Calculations on WCr$_2$Si$_6$ in C222, orthorhombic with LDA (remark: doubtful: it includes the strain energy of another functional's geometry) yield a ΔE$_f$ of -0.40 eV/atom.

Calculations on a (11$\bar{2}$0) slab of BaYbPBr in R3m, rhombohedral (6.7 Å film) with PBE yield a surface energy per unit area of 0.62 J m⁻².

With LDA, we obtain for an atomically thin sheet of CdI2-type PtO$_2$ (2 layers) a calculated minimum direct band gap of 2.068 eV.

With r2SCAN, we obtain for the neutral Pd vacancy (site 2 of 2) in PdNiGe in Pmn2$_1$, orthorhombic (24-atom cell, from the pure elements) (remark: doubtful: it includes the strain energy of another functional's geometry) an E$_f$ of 0.72 eV.

Calculations on a neutral Al self-interstitial in Ga$_5$AlN$_4$As$_2$ in P3m1, trigonal (36-atom cell, from the pure elements) with r2SCAN yield an E$_f$ of 1.00 eV.

Calculations on Pb$_2$SSe in P4/mmm, tetragonal with PET-MAD-S 1.6 (machine-learned potential) yield an average volume per atom of 28.2 Å³/atom.

With BLYP, we obtain for a neutral Zn self-interstitial in MgZn$_3$O$_4$ in P3m1, trigonal (32-atom cell, from the pure elements) (remark: doubtful: it includes the strain energy of another functional's geometry) an E$_f$ of 4.92 eV.

Calculations on In$_6$Te$_2$Se$_3$S in Cm, monoclinic with HSE06 yield a calculated band gap of 1.19 eV.

Calculations on the neutral Ti vacancy (next to 3 C and 3 N) in Ti$_2$HfCN$_2$ in P3m1, trigonal (24-atom cell, from the pure elements) with PET-OMat-S (machine-learned potential) yield an E$_f$ of 5.35 eV.

With PBE, we obtain for an atomically thin sheet of NbWS$_4$ in Cm, monoclinic (1 layer) a mean density of states in a window of roughly ±0.2 eV centred on E$_F$ of 0.454 states/eV per atom.

Calculations on a (001) slab of α-cristobalite SiO$_2$ (5.3 Å film) with LDA yield a surface energy per unit area of 2.37 J m⁻². When SiO2 (phase not stated) is measured, the mean surface energy is 0.3 J/m².

Calculations on a (100) slab of TiNiSi$_2$ in Pmn2$_1$, orthorhombic (5.7 Å film) with LDA (remark: doubtful: it includes the strain energy of another functional's geometry) yield a surface energy per unit area of 1.85 J m⁻².

Calculations on a (010) slab of In$_3$AlP$_4$ in Cm, monoclinic (10.3 Å film) with SevenNet-l3i5 (machine-learned potential) yield a surface energy per unit area of 0.63 J m⁻².

With r2SCAN, we obtain for a (110) slab of CsCl-type YIr (14.3 Å film) a calculated band gap of 0.00 eV.

Calculations on Na$_5$Cl$_3$Br$_2$ in C2/m, monoclinic with PBEsol yield a calculated minimum direct band gap of 4.482 eV.

With MACE-MPA-0 (machine-learned potential), we obtain for BaTiNi$_2$Sb$_2$ in R3m, rhombohedral a K$_0$ of 66 GPa.

With LDA, we obtain for a film, in (010) orientation, of ZrO$_2$ (about 10 Å thick, with Se for the outermost O) a conduction band minimum below the vacuum level of 5.02 eV.

With MACE-MPA-0 (machine-learned potential), we obtain for GeSi$_2$N$_4$ in P2$_1$/m, monoclinic an average volume per atom of 11.2 Å³/atom.

With RPBE, we obtain for a (11$\bar{2}$0) slab of CoAg in P$\bar{6}$m2, hexagonal (4.1 Å film) a net spin moment of 0.90 Bohr magnetons per atom.

With r2SCAN, we obtain for a Cl atom occupying an O lattice site in scheelite-type HfGeO$_4$ (1 in 16) (remark: doubtful: it includes the strain energy of another functional's geometry) a substitutional energy of 5.99 eV.

With PBEsol, we obtain for an atomically thin sheet of InS an E$_{vac}$ − E$_{VBM}$ of 6.37 eV.

With LDA, we obtain for a (110) film of NiAl (about 14 Å thick, with Fe for the outermost Al) a mean density of states in a window of roughly ±0.2 eV centred on E$_F$ of 0.706 states/eV per atom, a spin polarisation of the electronic states near the Fermi level of -39.50 % and a maximum spin magnetic moment on a single atom of 2.857 μB.

With HSE06@PBE, we obtain for neutral Cd on the Zn site in Cd$_3$ZnTe$_4$ in P3m1, trigonal (32-atom cell) a calculated largest gap near E$_F$ of 1.334 eV and a calculated HOMO-LUMO gap of 1.334 eV.

With r2SCAN+D3(BJ), we obtain for an atomically thin sheet of InGaSSe in R3m, rhombohedral (3 layers) (remark: doubtful) an E$_{vac}$ − E$_{VBM}$ of 5.30 eV.